Compound	Symmetry	Functional	Remark	Result
orthorhombic NaBaNdSi₃O₉	P2₁2₁2₁	r²SCAN	-	number of electrons in occupied 5p states per Ba atom 5.9; DOS-weighted average of E − E_VBM over occupied Ba 5p states -9.71 eV; number of electrons in occupied 5d states per Nd atom 1.2; DOS-weighted average of E − E_VBM over occupied Nd 5d states -2.41 eV; number of electrons in occupied 3p states per Si atom 0.9; DOS-weighted average of E − E_VBM over occupied Si 3p states -3.89 eV
Pr3Au3Bi4	I-43d	HSE	4f levels left out	calculated bandgap 0.7 eV
tetragonal VRuRhGe	I-4m2	r²SCAN	-	DOS at the Fermi level 0.56 per eV per atom
orthorhombic La₄C₅	Pbam	r²SCAN	-	plasma energy 2.65 eV; rms band velocity at the Fermi level 3.42 ×10⁵ m/s; λ × ρ_0 25.4 ×10⁻¹⁶ Ω m²; lowest plasma frequency ω_p 2.15 eV; maximum plasma energy ħω_p 2.87 eV; figure of merit ρλ along the optimal transport axis 19.6 ×10⁻¹⁶ Ω m²
Cu3Al2(SeO3)6	P21/c	r²SCAN	-	calculated bandgap 1.1 eV
trigonal Rb₃Tm(BO₃)₂	P-3m1	r²SCAN	-	average electron effective mass 0.56 m₀
monoclinic Na₃Li₂TcO₆	C2/m	r²SCAN	-	nearest-neighbour Tc–O distance 1.88 Å; nearest-neighbour Li–O distance 2.12 Å; nearest-neighbour Na–O distance 2.26 Å
pyrite-type palladium(II) fluoride	-	r²SCAN	-	magnetization M 0.0 μB/atom
monoclinic Na₃Pu₂Cl₈	C2/m	r2SCAN+rVV10	-	saturation magnetization 0.36 T
rhombohedral CoNi₃Cu	R3m	HSE	-	calculated bandgap 0.0 eV
tetragonal SrVCoAs₂	I-4m2	r²SCAN	-	fractional change in magnetic moment per fractional change in volume 1.33; bulk modulus of elasticity 65.7 GPa
tetragonal Ba₂Ag₃ZnSb₄	P-4m2	r2SCAN+rVV10	-	atomic volume 27 Å³ per atom
hexagonal Ti₂NbZn₆	P6/mmm	r²SCAN	-	ρλ figure of merit along the worst transport axis 35.3 ×10⁻¹⁶ Ω m²
rhombohedral Ca₃VCl₈	R-3m	r2SCAN+U+rVV10	-	EFG V_zz (Ca) 1.81 ×10²¹ V/m²; EFG asymmetry (Ca) 0.05; unsigned quadrupole coupling constant (QCC) of Ca 1.79 MHz; highest ν_NQR(Ca) 0.383 MHz; EFG V_zz (V) 0.093 ×10²¹ V/m²; EFG asymmetry (V) 0.01
trigonal BaMgBiH	P3m1	r2SCAN+rVV10	-	modulus of elasticity in shear 24.8 GPa; Young modulus 60.0 GPa; Poisson's ratio ν 0.21; crystal density 5.85 g/cm^3; bulk modulus of elasticity 32.0 GPa; universal anisotropy 1.0
ReOBr4	I4/m	r2SCAN+rVV10	-	avg. Bader charge (Re) 2.07 e; avg. Bader charge (O) -0.98 e; avg. Bader charge (Br) -0.27 e